{"formula": "amorphous SiO2 with 4.1 OH per nm²", "case": "reaction O-H* + BCl3 → O-BCl2* + HCl (first ligand exchange), 1.45 nm² cell", "xc": "r²SCAN+rVV10", "remark": "one patch of a glass that a learned potential made", "d(B-O) of the new bond, product [Å]": 1.35}
{"formula": "clean W(110)", "case": "reaction CoCp(CO)2 → C7H4CoO2* + H* (by C-H scission; CoCp(CO)2 = dicarbonyl(cyclopentadienyl)cobalt), 1.13 nm² cell", "xc": "rev-vdW-DF2//r²SCAN+rVV10", "remark": "not checked against measurements", "energy of the adsorbed products relative to the separated reactants [eV]": -4.59}
{"formula": "Y+Ta co-substituted HfO2 with the tetragonal P42/nmc structure (cation-site fractions: 3.12% Y, 3.12% Ta)", "case": "stress-free, one quasi-random Hf30YTaO64 cell", "xc": "r²SCAN", "remark": "not checked against measurements; the tetragonal cell is distorted, and is tetragonal only on average; the cell is held, and may deform if free", "direction-averaged optical permittivity": 4.72}
{"formula": "extra In atom in organosilicate low-k glass (SiCOH) with one methyl group bonded to each Si", "case": "charge +2, mean over cells' lowest sites", "xc": "r²SCAN", "remark": "this method missed its lab check; the glass is a bond-switching model", "shortest interatomic distance from In [Å]": 2.31}
{"formula": "CH3C(CH2)(CH3)NH2* → CH3C(CH)(CH3)NH2* + H* on Mo(110)", "xc": "harmonic transition-state theory on r²SCAN+rVV10//rev-vdW-DF2", "remark": "the same calculation in rev-vdW-DF2 missed its lab check on barriers", "log10 of the rate constant of the forward reaction in s⁻¹ at 200 °C": 9.6, "log10 of the rate constant of the forward reaction in s⁻¹ at 300 °C": 10.3, "log10 of the rate constant of the forward reaction in s⁻¹ at 400 °C": 10.7, "log10 of the backward rate constant in site⁻¹ s⁻¹ at 300 °C and unit coverages": 3.0}
{"formula": "the aqueous conversion of [Fe(C5H7O2)(OH)(H2O)3]⁺ (octahedral, sextet, ligand bound by 2 carbonyl O) to [Fe(C5H7O2)(OH)(H2O)2]⁺ (trigonal bipyramidal, sextet, ligand bound by 2 carbonyl O)", "case": "balanced by liquid water; ligand, in any protonation state: acetylacetonate", "xc": "PBE0-D3(BJ)/SMD//B3LYP-D4 with no outer waters", "remark": "not checked against measurements", "Gibbs energy change under standard-state conditions at 25 °C [kJ/mol]": 5.6}
{"formula": "TiO2 with a rutile-type crystal structure", "case": "(100) film at +0.5% biaxial strain, space group Pnnm, the ideal rutile cell's axes", "xc": "LDA", "remark": "the same calculation in PBEsol on the r2SCAN+rVV10 structure missed its lab check", "electronic dielectric constant along a": 7.44, "ion-clamped dielectric constant along b": 7.52, "high-frequency dielectric constant along c": 8.89}
{"formula": "amorphous HfOF2 model", "case": "reaction Hf* + 4 F* + Hhfac(g) → Hf vacancy + HfF3(hfac)(g) + HF(g) at a top Hf atom (originally bonded to 6 F), 1.39 nm² cell", "xc": "RPBE//r²SCAN+rVV10", "remark": "r2SCAN+rVV10 missed its lab check on which materials etch; one site of one small amorphous model", "overall energy of reaction per atom etched [eV]": 0.97}
{"formula": "hexagonal NbSi2", "sg": "P6222", "case": "Nb_{i}", "xc": "RPBE + transition-state theory with r²SCAN vibrations", "remark": "the same calculation in r2SCAN missed its lab check on diffusion in compounds", "log10 of the defect diffusion coefficient along the c axis in cm²/s at 300 °C": -9.0}
{"formula": "amorphous Ga2O3", "case": "O atom (bonded to 3 Ga; 3.84 Å from the defect) at interstitial H (charge -1; as a hydroxyl; nearest metals Ga at 2.4 Å, Ga at 2.7 Å, Ga at 3.6 Å, Ga at 3.7 Å and Ga at 3.7 Å)", "xc": "r²SCAN", "remark": "such values missed their lab check; a learned potential made the glass; metals trap two of the electrons, and in HSE06 such forms are almost never as stable as charge +1", "nuclear quadrupole coupling constant C_Q of ¹⁷O [MHz]": 5.32, "EFG asymmetry parameter η": 0.65}
{"formula": "monoclinic GaInO4Zn", "sg": "P2/m", "case": "Sb_{Ga}, with its cations ordered, net spin 1 μB at charge +1 and 0 μB at charge 0", "xc": "DD-r²SCAN", "remark": "one charge is never the lowest (negative U); from an extrapolated curve; such barriers missed their lab check, and real ones can be far lower", "classical hole-capture energy barrier from the crossing of the configuration-coordinate curves, initial charge 0 [eV]": 0.94}
{"formula": "B at the [1-210](20-21) STGB in hcp Ru (tilt axis [1-210], boundary plane (20-21))", "case": "most stable interstitial site, one solute atom per 0.72 nm²", "xc": "r²SCAN", "remark": "this method missed its lab check", "E_seg relative to an interstitial site in bulk Ru (negative if bound) [eV]": -1.56}
{"formula": "thermal ALD process for CoSi2 with Co(CH2CHCH2)(CO)3 as the first precursor and Si2H6 as the second reactant on Si-terminated CoSi2(111)", "case": "doses: 10 Pa for 2 s then 100 Pa for 10 s, with 5 s purges", "xc": "a mean-field microkinetic model on r²SCAN+rVV10//rev-vdW-DF2 (worse than guessing on published processes)", "remark": "this model missed its lab check; growth from the precursor alone may be false; the model has no sink for the precursor's carbon, so any that stays limits growth; unlimited, CVD-like growth from an endless supply of gas, with solid C favoured", "net Co loading per cycle at T = 400 °C [atoms/nm²]": 7.2, "net Si loading per cycle at T = 400 °C [atoms/nm²]": 14}
{"formula": "the aqueous conversion of [ZrF(OH)2(H2O)4]⁺ (pentagonal bipyramidal, singlet) to [ZrF(OH)2(H2O)5]⁺ (dodecahedral, singlet)", "case": "balanced by liquid water", "xc": "LC-ωPBE-D3(BJ)/SMD//B3LYP-D4 with no outer waters", "remark": "not checked against measurements", "Gibbs energy change under standard-state conditions at 25 °C [kJ/mol]": 27.3}
{"formula": "[Mn(C2H6O7P2)(H2O)4] dissolved in water", "case": "octahedral, sextet, ligand bound by 2 phosphoryl O, protonated at alcohol O and phosphoryl O ×2; ligand, in any protonation state: 1-hydroxyethane-1,1-diphosphonate", "xc": "ωB97M-V/SMD//B3LYP-D4 with 12 explicit outer waters", "total IAO charge of the explicit outer hydration shell [e]": 0.17}
{"formula": "gas-phase reaction MoO2Br2 + Si(OH)2(OSiH3)2 → MoO2(OSi(OH)(OSiH3)2)Br + HBr", "case": "second reactant: a molecular model of a geminal silanol; surface modeled: silica", "xc": "transition-state theory with Eckart tunneling on r²SCAN-D4//ωB97X-D3(BJ)", "remark": "not checked against measurements; another of the model's groups binds in the highest saddle, which may lie too low", "log10(k∞/cm³ molecule⁻¹ s⁻¹) at 100 °C": -21.0, "log10(k∞/cm³ molecule⁻¹ s⁻¹) at 200 °C": -20.2, "log10(k∞/cm³ molecule⁻¹ s⁻¹) at 300 °C": -19.6, "log10(k∞/cm³ molecule⁻¹ s⁻¹) at 400 °C": -19.2}